Calculated properties

compound  space group  theory  result
Ti2VS4Te2  P3m1, No. 156  r2SCAN+D3(BJ)  electronic density of states near the Fermi level (within about 0.2 eV) 0.488 states/eV per atom; spin polarization near EF -17.94 %; largest on-site spin moment 1.225 μ_B
NbNi2Al5  I4/mmm  r2SCAN  mean atomic volume 13.8 Å3/atom